[LDA] Rb2MgCl2Br2 (#139): electron effective mass = 0.35 mₑ
[r2SCAN] K5BiO5 (#12): E_form = -1.37 eV atom⁻¹
[vdW-DF] MgAg2GeSe4 (#5) (remark: doubtful: it includes the strain energy of another functional's geometry): energy relative to the ordered I-42m structure = -20.20 meV/atom
[PBEsol] In2AsB2P5 (#119): E_form = 0.16 eV atom⁻¹
[SG4] Co2TaSi2 (#139): average volume per atom = 12.4 Å3/atom
[PBEsol] RbAu2PSe4 (I222), +2.25% biaxial strain in the (001) plane: electron effective mass = 0.85 mₑ
[vdW-DF-C09] Ti10TaNb (#12): DOS within ~0.4 eV of E_F = 1.587 states/eV per atom
[evGW@r2SCAN] HgCl (I4/mmm): theoretical E_gap = 4.98 eV; vs lab value: band gap 3.5 eV
[HSE06@PBE] B2PAs (#156), +2.4% (0001) biaxial strain: theoretical smallest valence-to-conduction band gap at the same k-point = 2.788 eV
[r2SCAN] Sr2HfNiO6 (P4/mmm), -1.5% biaxial strain in the (110) plane: max. atomic spin moment m_s = 0.609 Bohr magnetons, ΔE vs. the undeformed cell = 6.071 meV/atom, mean in-plane stress (negative in compression) = -5.118 GPa
[r2SCAN] Ni6Cu2Sn4BiSb (#1), same cell size and shape as Ni6Au2Sn4BiSb: DOS within ~0.4 eV of E_F = 0.472 states/eV per atom
[EAM (force field)] Co5PdNi2 (R3m), at 15 GPa: average volume per atom = 10.9 Å3/atom
[LDA] GaBiTa2O8 (#8): harmonic average of the effective mass of holes over crystal directions = 1.391 mₑ
[PBEsol+DMFT] SrPdCuAsSb (#129): largest paramagnetic-state d-shell local moment at long times = 0.019 Bohr magnetons, largest instantaneous d-electron local moment = 0.666 Bohr magnetons, m*/m_band = 1.012
[PET-MAD-S 1.6 (machine-learned potential)] BaCu2S2 (I4/mmm), +1.5% uniaxial strain along [110], other dimensions held: ΔE vs. the undeformed cell = 1.406 meV/atom, uniaxial stress σ (positive in tension) = 1.528 GPa
[evGW@r2SCAN] ZnTiO3 (Pnma), on the lattice of CdTiO3: median optical transition energy E_med = 7.619 eV